Simulation summary

crystal; theory; result
4H-SiC, doped with 10^20.7 cm⁻³ Al, grown at 2200 °C with anion share 0.7; our DFT code (r²SCAN); "log10 of the holes per cm³ 20.70; supersaturation 0.0929 eV"
K-doped SnS (10^18.9 cm⁻³) grown at 475 °C with an anion share of 1; VASP (PBEsol with hybrid band edges); "log10 of the holes per cm³ 19.27; acceptor level 0.00140 eV; log10 of the compensating charge per cm³ 12.58; supersaturation -0.128 eV"
ZnTe doped with lithium (10^20.4 cm⁻³) and aluminum (10^20.2 cm⁻³) at a growth temperature of 1000 °C and an anion share of 0.95; HSE (33% exact exchange) defect energies in mass action; log10 of the holes per cm³ 19.28
WSe2, doped with 10^19.4 cm⁻³ Ta, grown at 1000 °C with anion share 0.1; VASP (PBEsol with hybrid band edges); "log10 of the holes per cm³ 18.40; acceptor level 0.158 eV; supersaturation -0.801 eV"